niobium vanadium oxide (NbV$_3$O$_{10}$) in Pm, monoclinic by DFT-PBEsol (remark: doubtful: it includes the strain energy of another functional's geometry) => ΔH$_{mix}$ relative to V$_2$O$_5$ (Pmmn) and Nb$_2$O$_5$ (Pmmn) 16.66 meV atom⁻¹
niobium vanadium oxide (Nb$_3$VO$_{10}$) in Pm, monoclinic by DFT-PBEsol (remark: doubtful: it includes the strain energy of another functional's geometry) => ΔH$_{mix}$ relative to V$_2$O$_5$ (Pmmn) and Nb$_2$O$_5$ (Pmmn) 13.21 meV atom⁻¹